crystal & symmetry & case & theory & remark & result \\
\hline
ordered Hg$_{0.5}$Zn$_{0.5}$Te & R3m & - & PBE & - & volume 33.1 Å³ per atom \\
ordered Sn$_{0.5}$Ge$_{0.5}$Se & P2$_1$/m & - & rev-vdW-DF2 & - & lattice constant a 4.423 Å; lattice constant b 4.050 Å; lattice constant c 11.43 Å; density 5.667 g/cm³; mean distance to the nearest neighbour 2.652 Å; β of the conventional cell 90.73 ° \\
AlInGa₂Sb₄ & Cm, no. 8 & - & r²SCAN & doubtful: the gap is so narrow that the bands may be inverted & hole mass (harmonic mean over directions) 0.089 m_e \\
ordered CdSe$_{0.75}$S$_{0.25}$ & P-43m & neutral Se vacancy, 32-site supercell, all Δμ = 0 relative to the elemental phases & r²SCAN & doubtful: it includes the strain energy of another functional's geometry & defect formation energy 3.26 eV \\
bcc Fe & Im-3m & substitutional Ag, on 1 of 32 sublattice sites & PBE & - & lattice constant a 2.856 Å; mean distance from the doped site to its 8 nearest neighbours 2.556 Å; change in volume per atom 2.769 % \\
delta-MoN & P6$_3$mc & Sn substituting for Mo (site 2 of 2), on 1 of 16 sublattice sites & r²SCAN & - & lattice constant a 5.751 Å; lattice constant c 5.709 Å; mean distance from the doped site to its 6 nearest neighbours 2.301 Å; change in volume per atom 1.774 % \\
A15 Mo3Al & Pm-3n & Ag substituting for Al, 1 in 8 & MACE-MPA-0 (machine-learned potential) & - & substitution energy 2.69 eV \\
ordered Hf$_{0.5}$Zr$_{0.5}$N & P-6m2 & neutral N vacancy, 36-site supercell, all Δμ = 0 relative to the elemental phases & PBE & - & defect formation energy 3.30 eV \\